formula; case; method; remark; result
gas-phase reaction CH3N(CH3)CH2CHNCH3 → HN(CH3)2 + CH2CHNCH2; -; r2SCAN-D4//PBE0-D3(BJ); the same calculation in ωB97M-V missed its lab check on main-group barriers; ΔH‡_298 (single step) 277.7 kJ/mol
the gas-phase reaction SiH3(NiPr2) + HF → SiH2F(NiPr2) + H2; -; ωB97M(2)//PBE0-D3(BJ); "not checked against measurements; the barrier from the reactants' complex may be much higher"; single-step enthalpy barrier at 298 K from separated reactants 105.0 kJ/mol
metathesis reaction Co(CH2CHCH2)(CO)3 + Zn(C2H5)2 → Co(C2H5)(CO)3 + Zn(CH2CHCH2)(C2H5) in the gas phase; -; PBE0-D3(BJ)//ωB97X-D3(BJ); "not checked against measurements; the saddle lies below the separated products"; ΔH‡(298 K) relative to separated reactants on the singlet surface 50.3 kJ/mol
the gas-phase reaction Nb(OMe)5 + H2O → Nb(OH)(OMe)4 + MeOH; -; CCSD(T)//PBE0-D3(BJ); "not checked against measurements; the saddle lies below the separated products; the reactants first form a complex; the barrier from the reactants' complex may be much higher"; single-step enthalpy barrier at 298 K from separated reactants -19.5 kJ/mol
gas-phase reaction HF + Si(NH2)4 → NH3 + SiF(NH2)3; "second reactant: a molecular model of an amino group; surface modeled: silicon nitride"; ωB97M-V//ωB97X-D3(BJ); "not checked against measurements; part of the path wasn't followed, so the barrier may be higher"; ΔH‡(298 K) relative to separated reactants on the singlet surface -1.1 kJ/mol
gas-phase reaction NHCHCHNH → NHCHCN + H2; -; PBE0-D3(BJ); the same calculation in ωB97M-V missed its lab check on main-group barriers; "ΔH‡_298 (single step) 391.0 kJ/mol; entropy change on activation at 298 K and 1 bar, one step 10 J/(mol K)"
gas-phase oxidative addition Ru(cymene) + NH3 → RuH(cymene)(NH2); cymene: p-cymene; ωB97M-V//ωB97X-D3(BJ) (ωB97X-V for some structures); this method missed its lab check on activation energies; enthalpic barrier at 298 K from infinitely separated reactants along the triplet reaction path 13.9 kJ/mol
metathesis reaction SiF4 + Al(CH3)3 → SiF3CH3 + Al(CH3)2F in the gas phase; -; r2SCAN-D4//ωB97X-D3(BJ); not checked against measurements; ΔH‡(298 K) relative to separated reactants on the singlet surface 16.9 kJ/mol